Calculated properties

compound; symmetry; functional; lowest ω_opt(Γ) (< 0 if imaginary) [cm⁻¹]
NiRhSr; Imma; DFT (PBEsol); 96.36